formula & case & method & Ir–C separation for the bond that undergoes scission in the reaction [angstrom] & Mayer bond order (MBO) of the Ir–C bond cleaved during the reaction & Al–H separation for the bond that undergoes scission in the reaction [angstrom] & Mayer bond order (MBO) of the Al–H bond cleaved during the reaction & separation of the iridium and hydrogen atoms between which the reaction forms a bond [angstrom] & Ir-H MBO (bond formed on reaction) \\
\hline
transition state of the gas-phase ligand exchange Ir(EtCp)(CO)2 + AlH3 → IrH(CO)2 + AlH2(EtCp) & step 1 of 2 on the singlet surface & ωB97X-D3(BJ) & 2.15 & 1.63 & 1.61 & 0.84 & 2.33 & 0.08 \\